First-principles data

formula	space group	system	method	result	experiment
W3GeO8	Pmmm, No. 47	-	r2SCAN meta-GGA	density 9.643 g/cm³; mean distance to the nearest neighbour 1.935 Å; lattice constant a 2.758 Å; lattice constant b 6.791 Å; lattice constant c 6.914 Å; mean distance from the W site to its 6 nearest neighbours 2.020 Å	-
SbAlN2	Cm, No. 8	-	DFT (PBEsol)	density 4.891 g/cm³; mean distance to the nearest neighbour 1.915 Å; lattice constant a 14.75 Å; lattice constant b 3.199 Å; lattice constant c 7.864 Å; β of the conventional cell 104.0 °	-
GePb9	R3m, No. 160	-	DFT-LDA	density 8.477 g/cm³; mean distance to the nearest neighbour 2.881 Å; lattice constant a 4.750 Å; lattice constant c 58.26 Å; mean distance from the Pb site to its 4 nearest neighbours 2.926 Å	-
PbSiCSn	P3m1, No. 156	-	DFT-LDA	density 7.678 g/cm³; mean distance to the nearest neighbour 2.349 Å; lattice constant a 3.257 Å; lattice constant c 17.23 Å; mean distance from the Pb site to its first shell of neighbours 3.100 Å	-
ZrGeSi2O8	C2/m, No. 12	-	DFT (PBEsol)	density 5.109 g/cm³; mean distance to the nearest neighbour 1.829 Å; lattice constant a 8.790 Å; lattice constant b 5.810 Å; lattice constant c 4.431 Å; β of the conventional cell 91.66 °	-
In3AlGa2As6	P31m, No. 157	-	DFT (PBE)	density 4.993 g/cm³; mean distance to the nearest neighbour 2.538 Å; lattice constant a 7.286 Å; lattice constant c 6.947 Å; mean distance from the As site to its first shell of neighbours 2.582 Å	-
NaCl-type lanthanum arsenide	-	-3% (001) biaxial strain	DFT (PBEsol)	density 6.557 g/cm³; mean distance to the nearest neighbour 2.965 Å; shortest distance from La to its first shell of neighbours 2.965 Å; longest distance from La to its first shell of neighbours 3.080 Å; strain normal to the (001) plane 0.785 %	-
LaAlO3	P3m1	-	DFT (PBE)	density 5.145 g/cm³; mean distance to the nearest neighbour 2.039 Å; lattice constant a 3.538 Å; lattice constant c 6.366 Å; mean distance from the Al site to its 4 nearest neighbours 1.980 Å	LaAlO3 (rhombohedral perovskite, R-3c): density = 6.51 g/cm³
HfZrPtSe6	P3m1, No. 156	-	PBE+D3(BJ)	density 7.542 g/cm³; mean distance to the nearest neighbour 2.622 Å; lattice constant a 3.724 Å; lattice constant c 17.21 Å; mean distance from the Zr site to its 6 nearest neighbours 2.686 Å	-
PbCaFeNbO6	F-43m, No. 216	-	DFT (PBE)	density 6.682 g/cm³; mean distance to the nearest neighbour 2.122 Å; lattice constant a 7.879 Å; mean distance from the Pb site to its 12 nearest neighbours 2.786 Å	-
ZrNF (zirconium nitride fluoride)	F-43m, No. 216	-	DFT (PBEsol)	density 6.040 g/cm³; mean distance to the nearest neighbour 2.230 Å; lattice constant a 5.150 Å; mean distance from the Zr site to its 8 nearest neighbours 2.230 Å	-
TiNbGe2Si2	C2, No. 5	-	DFT (PBE)	density 6.167 g/cm³; mean distance to the nearest neighbour 2.599 Å; lattice constant a 4.933 Å; lattice constant b 8.524 Å; lattice constant c 5.022 Å; β of the conventional cell 119.2 °	-